Simulation summary

## amorphous SiO$_{2}$ with 4.1 OH/nm², reaction O-H* + Mo(MeCp)(CO)2(NO) → O-Mo(CO)2(NO)* + MeCpH (Mo(MeCp)(CO)2(NO) = dicarbonyl(methylcyclopentadienyl)(nitrosyl)molybdenum) at a full inhibitor layer of acetic acid (bound by AcOH + OH* → C2H3O2* + H2O; 3.4 per nm²), less one molecule per cell,, 1.45 nm² cell
optB88-vdW//r²SCAN+rVV10 results
remark: not checked against measurements; one patch of a glass that a learned potential made; the slab has a lower form
reaction energy from the separated reactants to the adsorbed products: -0.61 eV
energy of the separated products relative to the separated reactants: 0.07 eV

## amorphous HfO2 with 6.7 OH per nm², reaction Hf(NMe2)4 → HfC8H24N4(H)* (in which the surface's O-H bond parts, with what it took from the surface in brackets; Hf(NMe2)4 = tetrakis(dimethylamido)hafnium) at a full inhibitor layer of HCOOH (bound by HCOOH + OH* → CHO2* + H2O; 6.7 per nm²), less one molecule per cell,, 1.19 nm² cell
r²SCAN+rVV10 results
remark: not checked against measurements; an unconfirmed saddle; one patch of a glass that a learned potential made
apparent activation energy relative to the separated reactants: -0.29 eV
activation barrier from the adsorbed state: 0.99 eV

## clean W(110) surface, reaction [C6H5N]H* + SiH3(NiPr2) → [C6H5N]SiH3* + HNiPr2 (SiH3(NiPr2) = (diisopropylamino)silane) at a full inhibitor layer of aniline (bound by aniline → C6H6N* + ½ H2; 2.7 per nm²), 1.48 nm² cell, gas at 10 Pa
transition-state theory on rev-vdW-DF2//r²SCAN+rVV10 results
remark: not checked against measurements; an unconfirmed saddle; other bonds change too; the true top may be higher; with estimated vibrations
log k (base 10, k in s⁻¹) for the surface reaction from the adsorbed state at 250 °C: 7.6

## bare (100) face of TiN, reaction RuO4 → RuO3* + O* at a full inhibitor layer of octylphosphonic acid (bound by OctPO3H2 → PC8H18O3* + ½ H2; 5.0 per nm²), 1.78 nm² cell
r²SCAN+rVV10 results
remark: not checked against measurements; its electronic state is in doubt; other bonds change too
reaction energy from the separated reactants to the adsorbed products: -3.45 eV

## clean Ru(0001) surface, reaction Ru(EtCp)2 → C14H17Ru* + H* (by C-H scission; Ru(EtCp)2 = bis(ethylcyclopentadienyl)ruthenium) at a full inhibitor layer of benzoic acid (bound by PhCOOH → C7H5O2* + ½ H2; 1.9 per nm²), less one molecule per cell,, 1.57 nm² cell, gas at 10 Pa
transition-state theory on rev-vdW-DF2//r²SCAN+rVV10 results
remark: not checked against measurements; an unconfirmed saddle; no path to this product was searched; the inhibitors move aside, over an unknown barrier; with estimated vibrations
log10(r$_{net}$ / s⁻¹) per site at 150 °C, competing reactions neglected: 1.3
log10(r$_{net}$ / s⁻¹) per site at 250 °C, competing reactions neglected: 3.5
log10(r$_{net}$ / s⁻¹) per site at 350 °C, competing reactions neglected: 4.1

## bare Cu(111), reaction Ru(tmm)(CO)3 → Ru(CO)3* + tmm* (Ru(tmm)(CO)3 = tricarbonyl(trimethylenemethane)ruthenium) at a full inhibitor layer of octylphosphonic acid (bound by OctPO3H2 → PC8H18O3* + ½ H2; 5.4 per nm²), less one molecule per cell,, 1.48 nm² cell, gas at 10 Pa
transition-state theory on optB88-vdW//r²SCAN+rVV10 results
remark: not checked against measurements; a surface atom is drawn up, over an unknown barrier; from a constrained structure, not a true saddle; its electronic state is in doubt; the final products' energy is unknown; the inhibitors move aside, over an unknown barrier; the reference layer relaxed to a lower form; with estimated vibrations
log10(r$_{net}$ / s⁻¹) per site at 150 °C, competing reactions neglected: -35.0
log10(r$_{net}$ / s⁻¹) per site at 250 °C, competing reactions neglected: -28.4
log10(r$_{net}$ / s⁻¹) per site at 350 °C, competing reactions neglected: -23.9